First-principles data

## the reaction Ni(Cp)* → Ni* + (Cp)* on Ni-terminated δ-Ni2Si(100) (axes b < a < c)
harmonic transition-state theory on rev-vdW-DF2 results
remark: this method missed its lab check on barriers; the saddle has no imaginary mode on a rigid slab
log₁₀ of the forward rate constant kf (s⁻¹) at 200 °C: 6.6
log₁₀ of the forward rate constant kf (s⁻¹) at 300 °C: 7.8
log₁₀ of the forward rate constant kf (s⁻¹) at 400 °C: 8.6
log10 of the reverse rate constant in s⁻¹ at 300 °C, per site at unit coverages: 10.2

## elementary step CH3NC(CH3)NCH* + * → CH3NC(CH3)NC* + H* on Rh(111)
harmonic transition-state theory on rev-vdW-DF2 results
remark: this method missed its lab check on barriers; no saddle, as the path falls straight to the products
log₁₀ of the forward rate constant kf (s⁻¹) at 200 °C: 8.0
log₁₀ of the forward rate constant kf (s⁻¹) at 300 °C: 8.9
log₁₀ of the forward rate constant kf (s⁻¹) at 400 °C: 9.6
log10 of the reverse rate constant in s⁻¹ at 300 °C, per site at unit coverages: 5.7

## elementary step CH3C(C)CC(CH3)CHO* + * → CH3C(C)CC(CH3)CO* + H* on Ru(10-11)
harmonic transition-state theory on RPBE//rev-vdW-DF2 results
log₁₀ of the forward rate constant kf (s⁻¹) at 200 °C: 12.4
log₁₀ of the forward rate constant kf (s⁻¹) at 300 °C: 12.6
log₁₀ of the forward rate constant kf (s⁻¹) at 400 °C: 12.7
log10 of the reverse rate constant in s⁻¹ at 300 °C, per site at unit coverages: 7.2

## splitting of surface-bound MoO2(NH2)Cl2 into surface-bound MoO2(NH)Cl2 and one hydrogen adatom on the (001) face of beta-Mo2N terminated by molybdenum and nitrogen
harmonic transition-state theory on RPBE//rev-vdW-DF2 results
log₁₀ of the forward rate constant kf (s⁻¹) at 200 °C: -2.4
log₁₀ of the forward rate constant kf (s⁻¹) at 300 °C: 0.4
log₁₀ of the forward rate constant kf (s⁻¹) at 400 °C: 2.4
log10 of the reverse rate constant in s⁻¹ at 300 °C, per site at unit coverages: 2.8

## reaction Al(C2H5)2* + TaF5* → Al(C2H5)2F* + TaF4* on the Al-terminated Al3Ta(110) surface
harmonic transition-state theory on rev-vdW-DF2 results
remark: this method missed its lab check on barriers
log10 of the forward rate constant in site⁻¹ s⁻¹ at 200 °C and unit coverages: 11.9
log10 of the forward rate constant in site⁻¹ s⁻¹ at 300 °C and unit coverages: 11.9
log10 of the forward rate constant in site⁻¹ s⁻¹ at 400 °C and unit coverages: 11.9
log10 of the reverse rate constant in s⁻¹ at 300 °C, per site at unit coverages: 5.3

## elementary step SiSiSi* + * → Si2* + Si* on Mo(321)
harmonic transition-state theory on rev-vdW-DF2 results
remark: this method missed its lab check on barriers; an adsorbate's atoms are at most weakly bonded to each other
log₁₀ of the forward rate constant kf (s⁻¹) at 200 °C: 8.7
log₁₀ of the forward rate constant kf (s⁻¹) at 300 °C: 9.4
log₁₀ of the forward rate constant kf (s⁻¹) at 400 °C: 9.9
log10 of the reverse rate constant in s⁻¹ at 300 °C, per site at unit coverages: 8.5

## reaction Al(dmap)(CH3)2* → Al(dmap)(CH3)* + CH3* on Al/Ni-terminated NiAl(110), dmap: 1-dimethylamino-2-propoxide
harmonic transition-state theory on RPBE//rev-vdW-DF2 results
remark: the reactant is unbound in this method, so this means little
log₁₀ of the forward rate constant kf (s⁻¹) at 200 °C: 8.0
log₁₀ of the forward rate constant kf (s⁻¹) at 300 °C: 8.7
log₁₀ of the forward rate constant kf (s⁻¹) at 400 °C: 9.2

## surface reaction H2O_ads + I_ads → HI_ads + OH_ads on Al-terminated Al3Ti(110)
harmonic transition-state theory on optB88-vdW//rev-vdW-DF2 results
remark: the same calculation in rev-vdW-DF2 missed its lab check on barriers; a lower minimum lies just before the saddle
log10 of the forward rate constant in site⁻¹ s⁻¹ at 200 °C and unit coverages: 7.1
log10 of the forward rate constant in site⁻¹ s⁻¹ at 300 °C and unit coverages: 7.9
log10 of the forward rate constant in site⁻¹ s⁻¹ at 400 °C and unit coverages: 8.5

## the reaction CH2CHCH2* → CH2CCH2* + H* on Si-terminated NiSi2(111)
harmonic transition-state theory on rev-vdW-DF2 results
remark: this method missed its lab check on barriers
log₁₀ of the forward rate constant kf (s⁻¹) at 200 °C: 1.3
log₁₀ of the forward rate constant kf (s⁻¹) at 300 °C: 3.5
log₁₀ of the forward rate constant kf (s⁻¹) at 400 °C: 5.0
log10 of the reverse rate constant in s⁻¹ at 300 °C, per site at unit coverages: 3.8

## dissociation of adsorbed SiClOH into adsorbed OH and SiCl on Si-terminated hexagonal MoSi2(10-11)
harmonic transition-state theory on RPBE//rev-vdW-DF2 results
log₁₀ of the forward rate constant kf (s⁻¹) at 200 °C: 11.1
log₁₀ of the forward rate constant kf (s⁻¹) at 300 °C: 11.5
log₁₀ of the forward rate constant kf (s⁻¹) at 400 °C: 11.7
log10 of the reverse rate constant in s⁻¹ at 300 °C, per site at unit coverages: 9.1

## the reaction CHC(CH)N* → CHCCH* + N* on Si-terminated CoSi2(111) precovered with 16.1 Si per nm², 1.12 nm² cell
harmonic transition-state theory on r2SCAN+rVV10//rev-vdW-DF2 results
remark: the same calculation in rev-vdW-DF2 missed its lab check on clean surfaces' barriers
log₁₀ of the forward rate constant kf (s⁻¹) at 200 °C: 2.9
log₁₀ of the forward rate constant kf (s⁻¹) at 300 °C: 4.8
log₁₀ of the forward rate constant kf (s⁻¹) at 400 °C: 6.1

## CH3CH* → CH2CH* + H* on Al/Sc-terminated Al3Sc(111)
harmonic transition-state theory on optB88-vdW//rev-vdW-DF2 results
remark: the same calculation in rev-vdW-DF2 missed its lab check on barriers
log₁₀ of the forward rate constant kf (s⁻¹) at 200 °C: 3.0
log₁₀ of the forward rate constant kf (s⁻¹) at 300 °C: 4.7
log₁₀ of the forward rate constant kf (s⁻¹) at 400 °C: 6.0
log10 of the reverse rate constant in s⁻¹ at 300 °C, per site at unit coverages: 8.1